First-principles data

MACE-MPA-0 (machine-learned potential) gives O substituting for Cl in Na2HCl in C2/m (under +0.5% of biaxial strain in the (10-10) plane ({211} on the underlying cubic axes), 1 in 9) a substitution energy of 0.09 eV. PET-OMat-S (machine-learned potential) predicts that tellurium on the bromine site in gold monobromide (AuBr) in Fddd, No. 70 ((110)-oriented, in-plane biaxial strain of +2%, 1 of 16 sites doped) has a substitution energy of 0.99 eV.